DFT results

Nb (Im-3m), Si on Nb's site by PBEsol (remark: this method makes the host too soft in shear; this method missed its lab check) -> rate of change of formation energy with (110) in-plane biaxial tensile strain 30 meV/%, dE_f/dε (uniaxial stress ∥ [100], tensile ε > 0) 19 meV/%